DFT results

formula & space group & method & calculated E$_{g}$ (direct) [eV] \\
\hline
RbSrTlCl6 & P312 & mTASK & 3.707 \\